Calculated properties

At the DFT-PBEsol level, D1a WNi4(1 1 0) (12.0 Å film) shows an electron work function of 4.60 eV.
According to DFT-PBE, CdZnSeTe(11-20) (R3m, no. 160) (12.7 Å film) (remark: doubtful: it includes the strain energy of another functional's geometry) has a surface energy of 0.05 J m⁻².
According to DFT-PBEsol, a neutral Pd vacancy in PdCu2O4 (C2/c) (28-atom cell) has a mean outward NN displacement Δr around the defect of 0.214 Å and a maximum host-atom displacement Δr_max of 0.251 Å.
According to rev-vdW-DF2, PtTe (R-3m, no. 166) has a ΔEf of -0.31 eV per atom.